Calculated properties

[HSE06] Cd2TaNbO7 (Cm): median energy of optical excitations = 9.372 eV
[optPBE-vdW] Co2PtNi3 (C2/m), neutral cobalt vacancy (V_Co) (next to 6 Co and 6 Ni), 36 atoms/cell: DOS within ~0.4 eV of E_F = 1.259 states/eV per atom, near-E_F spin polarization = -60.01 %, total spin moment per cell = 32.3 μB, maximum spin magnetic moment on a single atom = 1.822 μB